Computed values

1. silicon (Si), Se–Ge defect pair (Se_Si–Ge_Si), charge +1, spin 1/2, about C3v symmetry, nucleus: Si with 4 Si at 2.35 to 2.36 Å, 7.93 Å from the atom with the most spin, mean of 3 alike: DD-PBE0 on HSE06 geometries (remark: probably depends on the cell's size) net spin on the atom (in its Voronoi cell) 0.009 electrons
2. clean bixbyite Y2O3(111), ligand transfer O* + BF3 → O-BF2* + F*, which hands F to a top Y atom (originally bonded to 5 O), 1.94 nm² cell: ωB97M-V//r²SCAN+rVV10 (remark: not checked against measurements) adsorption energy before reaction (negative if bound) -2.97 eV